DFT results

Within r²SCAN, NbNi3 on O-terminated diamond(001) is found to have an interfacial energy γ of -2.09 J/m2. Lu3Si5 on diamond(001) was studied in r²SCAN, where its interfacial energy γ equals 3.44 J/m2. Within r²SCAN, ScNiSi/O-terminated diamond(110) is found to have an interfacial energy γ of -2.18 J/m2. Within r²SCAN, Nb3Sb/Si(100) is found to have an interfacial energy γ of 0.91 J/m2. Zr2Pd/Si(111) was studied in r²SCAN, where its interfacial energy γ equals -0.39 J/m2. Within r²SCAN, TiSi2/Si(100), with As segregation is found to have an interfacial energy γ of 1.48 J/m2. Y3Si5/Si(111), with Ga segregation was studied in r²SCAN, where its interfacial energy γ equals 0.20 J/m2. TaNi2Ga/ZnTe(110) was studied in r²SCAN, where its interfacial energy γ equals 1.10 J/m2. Within r²SCAN, RhO2/β-Ga2O3(001) is found to have an interfacial energy γ of 1.87 J/m2. VAu2/InGaP2(110) was studied in r²SCAN, where its interfacial energy γ equals 0.56 J/m2. HfSn/BeTe(110) was studied in r²SCAN, where its interfacial energy γ equals 0.22 J/m2. Within r²SCAN, TiH2 on AlN(0001) is found to have an interfacial energy γ of 1.86 J/m2. K/AlGaAs2(110) was studied in r²SCAN, where its interfacial energy γ equals -0.06 J/m2. Within r²SCAN, Pt7Cu/GaN(000-1) is found to have an interfacial energy γ of -0.05 J/m2. Within r²SCAN, Ca5Sb3/4H-SiC(000-1) is found to have an interfacial energy γ of 1.86 J/m2. Within r²SCAN, Ti on GaN(0001) is found to have an interfacial energy γ of -5.37 J/m2. LaPt5/GaN(000-1) was studied in r²SCAN, where its interfacial energy γ equals 1.30 J/m2. Within r²SCAN, Ni2Ga3/ZnO(000-1) is found to have an interfacial energy γ of 1.38 J/m2. Within r²SCAN, TaSi2 on Si(001), with segregated Y is found to have an interfacial energy γ of 1.30 J/m2. Within r²SCAN, Zr2Pd/AlN(10-10) is found to have an interfacial energy γ of 1.11 J/m2. Within r²SCAN, GdB6/c-BN(001) is found to have an interfacial energy γ of 3.63 J/m2. Within r²SCAN, TiN/AlAs(001) is found to have an interfacial energy γ of 1.75 J/m2. Within r²SCAN, Li/CdZnTe2(001) is found to have an interfacial energy γ of -3.60 J/m2. TiCu2Al/CdSe(0001) was studied in r²SCAN, where its interfacial energy γ equals 0.18 J/m2. Within r²SCAN, TiIr/Ge(111) is found to have an interfacial energy γ of 0.68 J/m2. Within r²SCAN, HfIr3/AlN(0001) is found to have an interfacial energy γ of 2.23 J/m2. Within r²SCAN, TiGe2 on InAlAs2(110) is found to have an interfacial energy γ of 0.89 J/m2. NiSi on Si(111), with segregated La was studied in r²SCAN, where its interfacial energy γ equals 0.71 J/m2. Within r²SCAN, V2C/InGaAs2(001) is found to have an interfacial energy γ of 1.18 J/m2. ErPt3/GaN(0001) was studied in r²SCAN, where its interfacial energy γ equals 0.98 J/m2. Pt2Si/BP(001) was studied in r²SCAN, where its interfacial energy γ equals 1.37 J/m2. Co2Si/ZnO(0001) was studied in r²SCAN, where its interfacial energy γ equals 1.29 J/m2.